Compound	System	Theory	Mass-weighted displacement ΔQ between the charge states (+2/+1) [amu^½ Å]	Largest displacement of an atom between the charge states (+2/+1) [Å]
cubic diamond (carbon)	substitutional palladium (Pd<sub>C</sub>), μ<sub>tot</sub>(q = +2) = 0 μB, μ<sub>tot</sub>(q = +1) = 1 μB	DD-r2SCAN	1.34	0.12